Q: What does r2SCAN give for Mg on Hf's site next to a vacancy of O in monoclinic HfO2 (P21/c) (on the O site with 4 Hf neighbours at a mean 2.20 Å, net spin 1 μB at charge -1 and 0 μB at charge -2, in a metastable form at charge -1) (remark: the host also self-traps holes; such barriers missed their lab check, and real ones can be far lower)?
A: The classical capture barrier from the configuration-coordinate curves (hole capture at charge -2) is 2.00 eV and the Marcus capture barrier (hole capture at charge -2) is 1.85 eV.

Q: What does DD-r2SCAN give for the Ti-vacancy pair (Ti_In–V_In) in bixbyite indium sesquioxide (Ia-3) (on In bonded to 6 O at 2.18 Å on average and In bonded to 6 O at 2.19 Å on average, magnetization 2 μB per cell at charge +2 and 1 μB per cell at charge +1) (remark: the same atoms are lower as another defect; the host also self-traps holes; from an extrapolated curve; such barriers missed their lab check, and real ones can be far lower)?
A: The classical capture barrier from the configuration-coordinate curves (hole capture at charge +1) is 0.00 eV.

Q: What does r2SCAN give for Ir on Si's site in diamond cubic Si (Fd-3m) (net spin 0 μB at charge +1 and 1 μB at charge 0) (remark: the carrier changes its orbital on the way; from an extrapolated curve; such barriers missed their lab check, and real ones can be far lower)?
A: The classical capture barrier from the configuration-coordinate curves (hole capture at charge 0) is 0.30 eV.

Task: estimate the HSE06 result for the Cl-F pair (Cl_C–F_i) in 4H-carborundum (at a hexagonal (h) C lattice site, total spin moment 1 μB in the +1 charge state and 0 μB in the 0 charge state) (remark: from an extrapolated curve; such barriers missed their lab check, and real ones can be far lower).
Answer: classical capture barrier from the configuration-coordinate curves (hole capture at charge 0) 2.15 eV

Q: What does HISS give for the Ge-vacancy pair (Ge_Al–V_O) in corundum (aluminium oxide) (net spin moment: 0 μB for charge +3, 1 μB for charge +2, metastable defect configuration for charge +3) (remark: one charge is never the lowest (negative U); the pair isn't bound at some charges; such barriers missed their lab check, and real ones can be far lower)?
A: The classical capture barrier from the configuration-coordinate curves (hole capture at charge +2) is 0.21 eV and the Marcus capture barrier (hole capture at charge +2) is 0.17 eV.

Task: estimate the DD-r2SCAN result for the Ti-vacancy pair (Ti_Ga–V_O) in monoclinic gallia (CN(Ga site) = 6 O at 2.00 Å on average, CN(O site) = 3 Ga at 1.87 Å on average, total moment 0 μ_B in the +1 charge state and 1 μ_B in the 0 charge state) (remark: the pair isn't bound at some charges; from an extrapolated curve; such barriers missed their lab check, and real ones can be far lower).
Answer: classical capture barrier from the configuration-coordinate curves (electron capture at charge +1) 0.05 eV

Q: What does DD-r2SCAN give for the Y-vacancy pair (Y_Zr–V_O) in hafnium zirconate (Pc) (on the O sublattice with 1 Hf and 2 Zr neighbours, average bond length 2.11 Å, total magnetization 0 μB for q = -1 and 1 μB for q = -2, in a metastable structure at q = -1) (remark: one charge is never the lowest (negative U); the pair isn't bound at some charges; such barriers missed their lab check, and real ones can be far lower)?
A: The classical capture barrier from the configuration-coordinate curves (electron capture at charge -1) is 0.01 eV and the Marcus capture barrier (electron capture at charge -1) is 0.02 eV.

Task: estimate the r2SCAN result for Fe on Ga's site next to interstitial F in wurtzite GaN (P63mc) (net spin 3 μB at charge +1 and 4 μB at charge 0, in a metastable form at charge +1) (remark: the same atoms are lower as another defect; the pair isn't bound at some charges; one charge would lose its carrier to a band; such barriers missed their lab check, and real ones can be far lower).
Answer: classical capture barrier from the configuration-coordinate curves (hole capture at charge 0) 0.09 eV